Formula  Space group  Method  Remark  Result  observed
tetragonal TiAl$_3$ (001)/cubic Ni (100)  -  r²SCAN+rVV10  -  work of separation 4.91 J/m²; minimum distance across the interface d$_{min}$ 2.32 Å; ΔΦ (TiAl$_3$ relative to Ni) -0.769 eV  -
Mo/GaP (001)  -  r²SCAN with HSE06 band edges  this method failed a lab check: a barrier's change between two contacts on one III–V crystal; this method failed a lab check: a barrier's change between two nitrides or other such compounds on Si or Ge  n-type SBH 1.22 eV; p-type SBH 1.01 eV  Mo on GaP: Schottky barrier for electrons 1.13 eV (300 K)
RhSi/In$_2$AsP (001)  -  r2SCAN meta-GGA  -  specific interface energy γ$_i$ 1.23 J/m²  -
monoclinic F1 N3 Ta2 (001)  C2/m  r2SCAN meta-GGA  -  E$_{surf}$ 0.37 J/m²  -
Pm-3m KMgF3(100) on R-3m NaErS2(10-14)  -  r²SCAN+rVV10 with HSE06 band edges  4f levels left out  valence band offset (KMgF$_3$ relative to NaErS$_2$) -4.57 eV; conduction band offset (KMgF$_3$ relative to NaErS$_2$) 2.09 eV  -
triclinic Bi1 Hf2 O8 Y1  P1  r2SCAN meta-GGA  -  crystallographic density D$_x$ 8.63 g/cm^3; ΔE vs. competing phases 30 meV per atom; cohesive energy (E$_{coh}$) 6.46 eV per atom  -
hexagonal Mg (10$\bar{1}$0)/hexagonal AlN (10$\bar{1}$0), lattice match 3  -  r²SCAN+rVV10  this method failed a lab check: work of separation  work of separation 1.65 J/m²  -
cubic Co$_2$MnSi (211)/monoclinic Y$_2$SiO$_5$ (11$\bar{1}$)  -  r²SCAN+rVV10  -  minimum distance across the interface d$_{min}$ 1.97 Å; interface dipole potential step ΔV 1.46 eV  -
orthorhombic FeAl$_3$Si$_2$ (001)/cubic MgO (100)  -  r²SCAN+rVV10  -  minimum distance across the interface d$_{min}$ 1.97 Å; interface dipole potential step ΔV 2.07 eV  -
hexagonal Co1 Hf6 Sb2  P$\bar{6}$2m  r2SCAN meta-GGA  -  rigidity modulus 79 GPa; tensile modulus 197 GPa  -
Rh(001) on GeO2(110) (rutile structure)  -  r²SCAN+rVV10  this method failed a lab check: a work of adhesion's change between two substrates  work of separation 1.73 J/m²; min(W$_{sep}$, 2γ_metal) 1.73 J/m²; Young–Dupré contact angle 116 deg  -
MoSSe monolayer (S side down) in contact with VN (100)  -  r²SCAN+rVV10  -  ideal work of separation (unrelaxed) 0.781 J/m²; interlayer spacing at the contact 2.71 Å; contact work function 3.77 eV; vacuum level shift on adding the 2D layer 0.157 eV  -
P21/m TiS3(001) on Ia-3 In2O3(100)  -  r²SCAN+rVV10 with HSE06 band edges  -  valence band offset (TiS$_3$ relative to In$_2$O$_3$) 2.07 eV; conduction band offset (TiS$_3$ relative to In$_2$O$_3$) 0.558 eV  -
HfSe2 on PtSeTe  -  r²SCAN+rVV10 with HSE06 band edges  unreliable, as it has next to no gap; this method failed a lab check: barrier for holes  valence band offset (PtSeTe relative to HfSe$_2$) 0.933 eV  -
cubic LuRh$_2$ (110)/cubic DyNiSb (110)  -  r²SCAN+rVV10  this method failed a lab check: work of separation  work of separation 3.05 J/m²  -
P4/nmm LaOCl(001) on F-43m SiGe(110)  -  r²SCAN+rVV10  -  work of separation 0.183 J/m²; minimum distance across the interface d$_{min}$ 3.23 Å; interface dipole potential step ΔV -0.0655 eV  -
cubic LuS (100)/cubic MgO (100)  -  r²SCAN+rVV10  this method failed a lab check: work of separation  work of separation 0.538 J/m²  -
cubic Nb (100)/tetragonal BaHCl (001)  -  r²SCAN+rVV10  -  minimum distance across the interface d$_{min}$ 2.64 Å; interface dipole potential step ΔV 1.02 eV  -
Fm-3m SrS(100) on Pnma SrCaGe(100)  -  r²SCAN+rVV10  -  work of separation 0.652 J/m²; minimum distance across the interface d$_{min}$ 2.79 Å; interface dipole potential step ΔV -0.111 eV  -
orthorhombic CuSe$_2$ (010)/cubic BaF$_2$ (111)  -  r²SCAN+rVV10  -  minimum distance across the interface d$_{min}$ 3.00 Å; interface dipole potential step ΔV 0.312 eV  -
Fm-3m Pt(111) on Pm-3n Nb3Sn(111)  -  r²SCAN+rVV10  -  work of separation 4.91 J/m²; minimum distance across the interface d$_{min}$ 2.57 Å; ΔΦ (Pt relative to Nb$_3$Sn) 2.07 eV  -
film of cubic NaCl (100) on tetragonal AgIn$_5$Se$_8$ (001)  -  r²SCAN+rVV10 with HSE06 band edges  -  valence band offset (NaCl relative to AgIn$_5$Se$_8$) -1.95 eV; conduction band offset (NaCl relative to AgIn$_5$Se$_8$) 3.56 eV  -
cubic Pt (100) contact on hexagonal ZnO (10$\bar{1}$0)  -  r²SCAN+rVV10 with HSE06 band edges  this method failed a lab check: a barrier's change between two metals on one substrate  n-type SBH 0.640 eV; p-type SBH 1.88 eV  Pt on ZnO: Schottky barrier for electrons 0.75 eV (300 K, n-type)
P6/mmm YCu5(0001) on F-43m GaSb(100), fit 4  -  r²SCAN+rVV10  this method failed a lab check: work of separation  work of separation 1.84 J/m²  -